Simulation summary

PtPdSe<sub>2</sub>S<sub>2</sub> (space group P2<sub>1</sub>/c), biaxial ε<sub>∥</sub> = -0.8%, (001) plane
functional: LDA
remark: doubtful: the k-points may have missed a band edge, or a crossing of bands
effective mass of electrons: 0.61 m_0

ordered Cd<sub>0.5</sub>Zn<sub>0.5</sub>Te (space group P3m1), biaxial ε<sub>∥</sub> = +0.75%, (0001) plane
functional: PBEsol+D3
effective mass of electrons: 0.09 m_0

TiSn2S6, sheet, +2.25% biaxial strain in its plane
functional: PBEsol
remark: doubtful: the k-points may have missed a band edge, or a crossing of bands
effective mass of electrons: 0.92 m_0

Ru2Ge3 (space group P-4c2)
functional: mBJ
effective mass of electrons: 1.91 m_0

ordered In<sub>0.75</sub>Ga<sub>0.25</sub>Se (space group P3m1)
functional: PBE+D3
effective mass of electrons: 0.08 m_0

alpha-AlF<sub>3</sub> (space group R-3c), at a pressure of 2 GPa
functional: WC
effective mass of electrons: 0.58 m_0

Bi<sub>3</sub>SbSe<sub>3</sub>Te<sub>3</sub> (space group Pm)
functional: PBE+rVV10L
effective mass of electrons: 0.11 m_0

HfSi3C4 (space group P3m1), at 1.5 GPa
functional: PBE
effective mass of electrons: 0.45 m_0

ordered SnSe<sub>0.5</sub>Te<sub>0.5</sub> (space group Pmn2<sub>1</sub>)
functional: rev-vdW-DF2
remark: doubtful: the gap is so narrow that the bands may be inverted
effective mass of electrons: 0.19 m_0

ZnCl<sub>2</sub> (space group R-3m)
functional: LDA+SOC
effective mass of electrons: 0.34 m_0

zinc-blende AlAs (space group F-43m), +1.5% uniaxial strain along [111], other dimensions held
functional: RPBE
effective mass of electrons: 0.33 m_0
experiment: unstrained AlAs (F-43m): electron mass 0.71 m_e (density-of-states, X minimum)

Ga2Ge4O11 (space group P-1), on the lattice of In2Ge4O11
functional: LDA
effective mass of electrons: 0.33 m_0

Mn<sub>2</sub>ZrTiO<sub>6</sub> (space group R3), uniaxial [1-100] strain of +1%
functional: PBEsol
remark: doubtful
effective mass of electrons: 2.16 m_0

ordered In<sub>0.5</sub>Al<sub>0.5</sub>P (space group R3m), uniaxial [11-20] strain of +1.2%
functional: LDA
effective mass of electrons: 0.37 m_0

Ga2Al4As3Sb3 (space group Cm), +1.5% biaxial strain in the (100) plane, other dimensions held
functional: PBE+D3(BJ)
effective mass of electrons: 0.06 m_0

BiSc<sub>2</sub>AlO<sub>6</sub> (space group R3)
functional: LDA
effective mass of electrons: 0.92 m_0